| Crystal | Space group | Theory | Theoretical minimum direct band gap [eV] |
|---|---|---|---|
| monoclinic BaSr3Pu2N6 | C2/m | HSE06 | 1.53 |